DFT results

- La3Ta2N6 (I4/mmm): r2SCAN density 8.57 g/cm³, cohesive energy 6.77 eV/atom, states at Fermi level 0.16 per eV per atom
- RbTa2Se4 (P-6m2): PBE density 6.73 g/cm³, energy above competing phases -133 meV/atom, cohesive energy 4.92 eV/atom, states at Fermi level 0.37 per eV per atom
- Gd3CoNi (C2/m): r2SCAN density 8.41 g/cm³, energy above competing phases 16 meV/atom, cohesive energy 4.43 eV/atom, states at Fermi level 0.79 per eV per atom
- GdCo3 (C2/m): r2SCAN density 9.31 g/cm³, energy above competing phases -3 meV/atom, cohesive energy 4.63 eV/atom, states at Fermi level 0.76 per eV per atom [expt.: GdCo3 (R-3m): density 9.26 g/cm³]
- HgAl2S4 (I-4): r2SCAN density 3.99 g/cm³, energy above competing phases -32 meV/atom, cohesive energy 3.77 eV/atom [expt.: density 4.11 g/cm³ (tetragonal, chalcopyrite type, X-ray density)]
- OsGe2 (C2/m): r2SCAN+rVV10 density 11.93 g/cm³, energy above competing phases -18 meV/atom, cohesive energy 5.65 eV/atom [expt.: density 11.9 g/cm³ (monoclinic, X-ray density)]
- KNaPtH6 (F-43m): r2SCAN density 3.75 g/cm³, energy above competing phases 22 meV/atom, cohesive energy 2.84 eV/atom
- BaScInSe4 (Pnma): r2SCAN+rVV10 density 5.55 g/cm³, energy above competing phases 28 meV/atom, cohesive energy 4.51 eV/atom
- TbPtP (P-6m2): r2SCAN density 11.17 g/cm³, energy above competing phases -77 meV/atom, states at Fermi level 0.37 per eV per atom
- Ac2AsO2 (Cmce): PBEsol density 7.79 g/cm³
- YIr3B2 (C2/m): r2SCAN density 13.62 g/cm³, cohesive energy 6.85 eV/atom, states at Fermi level 0.411 per eV per atom
- CaTb2Mg2Ni3 (Cm): r2SCAN density 5.58 g/cm³, energy above competing phases 92 meV/atom, states at Fermi level 0.73 per eV per atom
- Li2GeTeO6 (R3): r2SCAN density 4.96 g/cm³, energy above competing phases -19 meV/atom, cohesive energy 4.38 eV/atom
- La8Co3Ga5O24 (R-3): r2SCAN+U density 7.31 g/cm³, energy above competing phases 0 meV/atom
- CsCo3O6 (P-31m): r2SCAN+U density 4.65 g/cm³, energy above competing phases -7 meV/atom
- K2TeS2 (Cmc21): r2SCAN+rVV10 density 3.13 g/cm³, energy above competing phases -27 meV/atom, cohesive energy 3.08 eV/atom
- SrVO3(OH) (P1): r2SCAN density 3.61 g/cm³, energy above competing phases 12 meV/atom, cohesive energy 5.48 eV/atom
- YGaSe2 (R-3m): r2SCAN density 4.95 g/cm³, energy above competing phases 136 meV/atom, cohesive energy 4.41 eV/atom
- HoNiC2 (Amm2): r2SCAN density 8.65 g/cm³, energy above competing phases -81 meV/atom, states at Fermi level 0.26 per eV per atom
- Ca2(CN2)Cl2 (C2/m): r2SCAN density 2.48 g/cm³, energy above competing phases -21 meV/atom, cohesive energy 5.20 eV/atom
- WMo2Fe2P5 (P-6m2): r2SCAN density 7.82 g/cm³, energy above competing phases 28 meV/atom, cohesive energy 5.07 eV/atom, states at Fermi level 0.32 per eV per atom
- La3C2N2 (I4/mmm): r2SCAN+rVV10 density 6.05 g/cm³, energy above competing phases 162 meV/atom, cohesive energy 6.27 eV/atom, states at Fermi level 0.37 per eV per atom
- Rh4Hg2B3 (Pmm2): r2SCAN+rVV10 density 12.01 g/cm³, cohesive energy 5.10 eV/atom, states at Fermi level 0.287 per eV per atom
- fangite (Tl3AsS4): r2SCAN+rVV10 density 6.23 g/cm³, energy above competing phases -29 meV/atom, cohesive energy 3.18 eV/atom [expt.: density 6.2 g/cm³]